Computed values

α-cristobalite SiO2(101) with 4.9 single silanols per nm², loss peak (mostly the O-H stretch of OH bonded to Si) in the infrared difference spectrum (after less before, reacting groups only, field normal to the surface, 20 cm-1 line width) of the step O-SiH3* + H2O → O-SiH2(OH)* + H2 (earlier: SiH3(NiPr2) binds at O-H and loses NiPr2 as HNiPr2), 1.6 nm² cell by r2SCAN+rVV10 (remark: not checked against measurements; the product may have lower forms) -> infrared intensity lost (per cell, as that of one line of the same height) 44 km/mol